DFT results

formula, symmetry, system, theory, average DOS within approximately ±0.2 eV of the Fermi level [states/eV per atom]
Pt8Ge, I4/mmm, -, SCAN+rVV10, 0.943
(100)-oriented CoTi4 surface, I4/m, film thickness 7.0 Å, HISS, 0.642
(10-10)-oriented Os2B3 surface, P6_3/mmc, film thickness 10.1 Å, LDA, 0.273
(100)-oriented Ag4BaSb2 surface, P4_2/mnm, film thickness 12.7 Å, r2SCAN+SOC, 0.271